PET-OMAD-S (machine-learned potential) predicts that alpha-MoO$_3$ (remark: doubtful: it includes the strain energy of another functional's geometry) has an energy relative to the Cmcm structure of -8.84 meV/atom.